Calculated properties

We ran r2SCAN meta-GGA on cubic SiC (3C, F-43m) doped with 4.5×10²⁰ cm⁻³ Bi (0.926% of the C sites) (neutral dopants in a periodic supercell, undoped r2SCAN lattice parameters, without SOC) (remark: not checked against measurements) and found that its shift on doping of the lowest level into which the conduction band edge splits is -0.228 eV, its spectral weight of the lowest level into which the conduction band edge splits is 32 %, its shift on doping of the second-lowest level into which the conduction band edge splits is 0.030 eV and its spectral weight of the second-lowest level into which the conduction band edge splits is 66 %.

When Cl-doped 2H-WS2 (P63/mmc, 6.25% of S sites substituted, 2.3×10²¹ cm⁻³) (non-SOC calculation, bulk layered phase, ordered array of charge-neutral dopants, undoped lattice constants from r2SCAN+rVV10) is calculated with TASK on r2SCAN+rVV10 geometries (remark: not checked against measurements; its carriers are neither clearly free nor bound; the conduction band edge is ill-defined), the shift on doping of the lowest level into which the conduction band edge splits is -0.480 eV, the spectral weight of the lowest level into which the conduction band edge splits is 19 %, the shift on doping of the second-lowest level into which the conduction band edge splits is -0.188 eV, the spectral weight of the second-lowest level into which the conduction band edge splits is 31 %, the shift on doping of the third-lowest level into which the conduction band edge splits is -0.067 eV and the spectral weight of the third-lowest level into which the conduction band edge splits is 30 %.

We ran LAK on r2SCAN geometries on P-doped 4H-SiC (P6₃mc, 3.0×10²¹ cm⁻³, 6.25% of Si sites substituted) (charge-neutral periodic doping, quasicubic site bonded to 4 carbon atoms, cell fixed to the undoped r2SCAN lattice, dopant site symmetry 3m, no spin-orbit interaction) (remark: not checked against measurements; another form is close in energy, and other methods may prefer it) and found that its shift on doping of the lowest level into which the conduction band edge splits is -0.283 eV, its spectral weight of the lowest level into which the conduction band edge splits is 31 %, its shift on doping of the second-lowest level into which the conduction band edge splits is -0.196 eV, its spectral weight of the second-lowest level into which the conduction band edge splits is 44 %, its shift on doping of the third-lowest level into which the conduction band edge splits is 0.065 eV and its spectral weight of the third-lowest level into which the conduction band edge splits is 22 %.

When N-doped Si (Fd-3m, 7.7×10²⁰ cm⁻³, 1.56 at.% substitutional N) (ordered neutral dopants, r2SCAN lattice parameters of the pristine host, site symmetry 3m, spin-orbit coupling neglected) is calculated with TASK on r2SCAN geometries (remark: not checked against measurements; another form is close in energy, and other methods may prefer it; the conduction band edge is ill-defined), the shift on doping of the lowest level into which the conduction band edge splits (minority spin) is -0.142 eV, the spectral weight of the lowest level into which the conduction band edge splits (minority spin) is 48 %, the shift on doping of the second-lowest level into which the conduction band edge splits (minority spin) is 0.121 eV, the spectral weight of the second-lowest level into which the conduction band edge splits (minority spin) is 23 %, the shift on doping of the third-lowest level into which the conduction band edge splits (minority spin) is 0.331 eV and the spectral weight of the third-lowest level into which the conduction band edge splits (minority spin) is 24 %.